Calculated properties

1. HfSi$_3$C$_4$ (space group P3m1, #156), 10 GPa: DFT-PBE volume 11 Å³/atom
2. Cs$_4$PCl (space group P-6m2, #187): DFT-PBE volume 45 Å³/atom
3. Hf$_2$ZrC$_2$N (space group P3m1, #156): r2SCAN+rVV10 volume 12 Å³/atom
4. GeZrO$_3$ (space group Pm-3m, #221): DFT-PBEsol volume 14 Å³/atom